DFT results

A tantalum-for-silicon substitution (Ta_Si) in β-silicon nitride (net spin 0 μB at charge +1 and 1 μB at charge 0) was studied in HSE06 (remark: such values missed their lab check), where its 0 K emission peak width (FWHM) for capture of a CBM electron by the +1 charge state equals 0.49 eV and its emission FWHM at 0 K for hole capture in charge state 0 equals 0.51 eV.
Within r2SCAN, a Zn atom (bonded to 4 O; 3.12 Å from the defect) at an O vacancy holding two H (charge 0; as two H on metals; the missing O was bonded to 1 In, 1 Ga and 2 Zn; nearest metals Ga at 1.9 Å, Zn at 2.1 Å, Zn at 3.1 Å, In at 3.3 Å and In at 3.4 Å) in melt-quenched amorphous InGaZnO₄ (quench rate 270 K/ps) (remark: not checked against measurements; a learned potential made the glass; includes a lasting rearrangement of the glass; with the core hole its sign may differ) is found to have an initial-state zinc 1s core-electron binding energy minus its mean value in the film without defects of -0.01 eV and a defect-induced initial-state shift in the Zn 1s binding energy of the same atom of -0.23 eV.
Within HSE06 on r²SCAN geometries, an O atom (bonded to 3 Ga; 2.67 Å from the defect) at interstitial H (charge -1; as H on metal; nearest metals Ga at 1.6 Å, Ga at 2.4 Å, Ga at 2.9 Å, Ga at 3.0 Å and Zn at 3.1 Å) in amorphous GaZnO_x (Ga/Zn = 5/1) (remark: such values missed their lab check; a learned potential made the glass; usually not the lowest form at this charge) is found to have a ¹⁷O NMR quadrupolar coupling parameter C_Q of 4.04 MHz.
Within PBE0-D3(BJ), gaseous AlF2 is found to have a total dipole moment of 1.82 D, a HOMO level of -7.08 eV, a calculated HOMO–LUMO gap of 3.69 eV, a zero-point energy (ZPE) of 11.2 kJ/mol, an absolute entropy at 298 K (standard state) of 266 J/(mol K) and a harmonic vibrational frequency of the most intense IR band of 897 cm⁻¹.
Within LAK on r²SCAN geometries, a Zn atom (bonded to 4 O; 3.60 Å from the defect) at interstitial H (charge -1; as H on metal; nearest metals Zn at 1.7 Å, Zn at 1.7 Å, Zn at 2.6 Å, Zn at 2.6 Å and Zn at 2.7 Å) in amorphous InZnO_x (In/Zn = 1/3) (remark: such values missed their lab check; a learned potential made the glass; usually not the lowest form at this charge) is found to have a C_Q (e²qQ/h) of ⁶⁷Zn of -12.9 MHz.
An O atom (bonded to H and O, and to Si of the surface) of intact adsorbed H2O2 on clean NiSi(010) (Pnma setting, b the shortest axis) (coverage 0.89 per nm²) was studied in r²SCAN on r²SCAN+rVV10 geometries (remark: the thin slab distorts; the surface is metastable, as it has a lower form; at best metastable, as a reacted form is lower), where its atoms-in-molecules (AIM) charge on O in the ground state equals -0.86 e, its Bader charge of O with the core hole (hole charge included) equals -0.67 e and its change in adsorbate Bader electron population from the ground state to the core-hole state (overestimates electron transfer) equals 0.85.
The reaction [C2H5O]* + Ru(tmm)(CO)3 → [C2H5O]Ru(tmm)(CO)2* + CO (Ru(tmm)(CO)3 = tricarbonyl(trimethylenemethane)ruthenium) at a full inhibitor layer of ethanol (bound by EtOH → C2H5O* + ½ H2; 5.9 per nm²), less one molecule per cell, on clean Mo(110) surface (1.54 nm² cell) was studied in r²SCAN+rVV10 (remark: not checked against measurements; a lower path may exist; from a constrained structure, not a true saddle; the reference layer relaxed to a lower form; the top may be a constrained point on the way into the layer), where its energy of the transition state with respect to the separated reactants equals 0.59 eV.
An In atom (bonded to 4 O; to 5 O without the defect; 2.55 Å from the defect) at an O vacancy holding one H (charge +1; as H on metal; the missing O was bonded to 2 In and 2 Zn; nearest metals In at 2.1 Å, Zn at 2.2 Å, Zn at 2.6 Å, In at 2.6 Å and Zn at 3.3 Å) in amorphous InZnO_x (In/Zn = 2/1) was studied in HSE06 on r²SCAN geometries (remark: such values missed their lab check, which had only other elements; a learned potential made the glass), where its ¹¹⁵In quadrupole coupling C_Q (eQV_zz/h) equals 354 MHz.
An yttrium-for-zirconium substitution (Y_Zr) in rock-salt zirconium nitride was studied in RPBE (remark: not checked against measurements), where its isotropic elastic dipole (positive for lattice expansion) equals 6.3 eV.
The reaction O-H* + Al(iBu)3 → O-Al(iBu)2* + isobutane (Al(iBu)3 = triisobutylaluminium) on amorphous SiO2 with 4.1 OH per nm² (1.45 nm² cell, gas at 10 Pa) was studied in transition-state theory on optB88-vdW//r²SCAN+rVV10 (remark: r2SCAN+rVV10 missed its lab check on sticking probabilities; one patch of a glass that a learned potential made; the reference surface relaxed to a lower form; the slab has a lower form), where its log10 of the reverse rate constant in s⁻¹ at 250 °C equals -5.7 and its log10 of the reactive sticking coefficient at 250 °C equals 0.0.
Within RPBE//rev-vdW-DF2, CHC/Rh(111) (1.01 nm² cell) is found to have an average formation energy per adsorbed species at 1.0 per square nanometre, relative to CH₄ and H₂ in the gas phase of 3.20 eV, an average formation energy per adsorbed species at 2.0 per square nanometre, relative to CH₄ and H₂ in the gas phase of 3.23 eV and an average formation energy per adsorbed species at 3.0 per square nanometre, relative to CH₄ and H₂ in the gas phase of 3.25 eV.
Within r²SCAN+rVV10, a short-circuited TiN(111)/AlN(0001)/TiN(111) capacitor with a wurtzite film and Ti-terminated electrodes (6 cation planes thick, rock-salt TiN strained to fit the film, abrupt single-domain model, at the interface that the polarization points toward) (remark: not checked against measurements; the film reconstructed here) is found to have an interface distance d from the film's terminal cations to the electrode's first atomic layer of 2.26 Å, an intralayer buckling of the electrode's 1st layer of 0.00 Å, a net charge of the nearer electrode half by Bader partitioning, normalised to interface area of 4.60 e/nm², a mean Bader charge q_Bader of the film's outermost N of -2.41 e and a maximum vertical offset Δz of the film's N from its outermost cations (positive toward the electrode) of -0.63 Å.
Mg-substituted polar orthorhombic HfO₂ with Mg on 6.25% of cation sites and 3.12% of the O sites vacant to compensate it ((111) film at 0% biaxial strain, one quasi-random Hf30Mg2O62 cell) was studied in LDA (remark: not checked against measurements), where its cell length a equals 5.166 Å, its unit-cell dimension along the b axis equals 4.986 Å and its unit-cell parameter c equals 5.001 Å.
wurtzite AlN with Sc on 50% of the cation sites ((0001) film at 0% biaxial strain, one quasi-random Al24Sc24N48 cell) was studied in r²SCAN+rVV10, where its ECN(Al) equals 3.9, its mean Al bond length equals 1.914 Å, its ECN(Sc) equals 4.1, its mean Sc bond length equals 2.097 Å, its ECN(N) equals 3.8 and its mean N bond length equals 1.985 Å.
gaseous SnCl2(NEtMe) (name: dichloro(ethylmethylamido)tin) was studied in binary-encounter-Bethe (BEB) theory on Hartree-Fock orbitals with an ωB97M-V threshold (remark: not checked against measurements), where its peak total electron-impact ionisation cross-section equals 19.9 Å² and its electron energy at the peak of the ionisation cross section equals 70 eV.
The etch step *NbOCl + *Cl → NbOCl2(g) (the Nb is an adatom, and takes Cl from the terrace) on Nb(110) with its terrace covered by 0.8 Cl per nm² (1.23 nm² cell) was studied in r²SCAN+rVV10 (remark: the open-shell product is less sure), where its ΔE_ZPE for the reaction to the separated products equals -0.03 eV.
Within ωB97M-V/SMD//B3LYP-D4 with no outer waters, the formation of trigonal bipyramidal [TaO(NH₃)(OH)₃] (singlet) from distorted octahedral [TaO(NH₃)(OH)₃(H₂O)] (singlet) in water (balanced by liquid water) (remark: not checked against measurements) is found to have a ΔG⦵ at 25 °C of 6.1 kJ/mol.
a (111)-cut slab of cubic HfO₂ (P4̄3m) with 5 cationic layers and vacuum on both sides (at +3% biaxial strain, bare, held to its symmetry) was studied in r²SCAN+rVV10 (remark: not checked against measurements; keeps its phase only while its symmetry is held), where its CN_eff (cation layer 1 from the polarization's positive face) equals 6.1, its CN_eff (cation layer 2 from the polarization's positive face) equals 7.0, its CN_eff (cation layer 3 from the polarization's positive face) equals 7.1, its CN_eff (cation layer 4 from the polarization's positive face) equals 7.1 and its CN_eff (cation layer 5 from the polarization's positive face) equals 6.0.
sp²-bonded a-BN with one extra Na atom (charge +1, mean over cells) was studied in PBEsol on r²SCAN geometries (remark: not checked against measurements; the glass is a bond-switching model), where its energy barrier to migrate 10 Å from the most stable site equals 1.35 eV.
Within r2SCAN, an additional O atom in a-Ta₅₀C₂₅N₂₅ (mean over cells) (remark: not checked against measurements; a most stable site has a host atom moved to another place, and a lower one may have been missed; a learned potential made the glass) is found to have a zero-point correction to the solution energy at the most stable site (from triplet O2 gas) of 0.03 eV.
Within r²SCAN+rVV10 on r²SCAN geometries, sp²-bonded a-BN with one extra Mg atom (charge 0, mean over cells) (remark: not checked against measurements; the glass is a bond-switching model; may be too low, as a lower state was found) is found to have an energy barrier to migrate 10 Å from the most stable site of 2.68 eV.
the Ne–I pair (neutral atoms, isolated) (lowest electronic state found, head-on collision, by centre-of-mass energy) was studied in scalar-relativistic Hartree-Fock (remark: not checked against measurements), where its closest-approach distance at 1 eV equals 2.299 Å, its closest-approach distance at 3 eV equals 1.954 Å, its closest-approach distance at 10 eV equals 1.572 Å, its closest-approach distance at 30 eV equals 1.261 Å, its closest-approach distance at 100 eV equals 0.984 Å and its closest-approach distance at 300 eV equals 0.748 Å.
Within transition-state theory on r²SCAN+rVV10, a single Rh adatom on one layer of pseudomorphic Rh on Ru(0001) (remark: not checked against measurements; the added element's arrangement is assumed) is found to have an adatom hop rate per path along the easy diffusion direction at 25 °C of 7.5e+09 s⁻¹, an adatom hop rate per path along the easy diffusion direction at 100 °C of 2.3e+10 s⁻¹ and an adatom hop rate per path along the easy diffusion direction at 250 °C of 8.2e+10 s⁻¹.
a single Mo adatom on Ta(110) with Pd in a quarter of its top layer was studied in transition-state theory on PBEsol with r²SCAN+rVV10's prefactor (remark: not checked against measurements; the added element's arrangement is assumed), where its adatom hop rate per path along the easy diffusion direction at 25 °C equals 3e-07 s⁻¹, its adatom hop rate per path along the easy diffusion direction at 100 °C equals 0.0022 s⁻¹, its adatom hop rate per path along the easy diffusion direction at 250 °C equals 59 s⁻¹ and its adatom hop rate per path along the easy diffusion direction at 400 °C equals 17000 s⁻¹.